Computed values

compound; system; theory; remark; nuclear quadrupole coupling constant C_Q of ¹⁷O [MHz]
amorphous InGaZnO4; O atom (bonded to 2 In and 1 Zn at 1.92 to 2.11 Å), defect-free, quenched sample 1; HSE06 on r2SCAN geometries; "such values missed their lab check; a learned potential made the glass"; 3.56